Simulation summary

bare Pnma-NiSi(010) (shortest cell edge along b), N atom (bonded to 2 C and Hf, and to Si of the surface; one of 2 alike) of intact adsorbed Hf(NEtMe)4, adsorbate coverage of 0.44 per nm²; r²SCAN+rVV10 (remark: the thin slab distorts; the surface is metastable, as it has a lower form); min. N-C bond distance: 1.48 Å; max. N-C bond distance: 1.50 Å; internuclear distance of the nitrogen-hafnium bond: 2.26 Å; N–Si bond length to the surface: 1.93 Å; vertical distance above the highest heavy atom of the adsorbate-free surface: 2.0 Å
NH2- and NH-covered beta-phase Si3N4(0001) (6.0 and 6.0 per nm², respectively), N atom (in a molecule with no bond to the surface; bonded to 2 C and Hf; accepting an H bond from N; one of 4 alike) of intact adsorbed Hf(NEtMe)4, adsorbate coverage of 0.67 per nm²; r²SCAN+rVV10; min. N-C bond distance: 1.45 Å; max. N-C bond distance: 1.46 Å; internuclear distance of the nitrogen-hafnium bond: 2.05 Å; length of the hydrogen bond accepted from nitrogen, measured between H and the acceptor: 2.37 Å; vertical distance above the highest heavy atom of the adsorbate-free surface: 3.0 Å